Q: What does GGA-PBE give for a (110)-cut slab of AuCu intermetallic (t ≈ 10 Å, outermost Au atoms replaced with Ir)?
A: The calculated electronic band gap is 0.00 eV.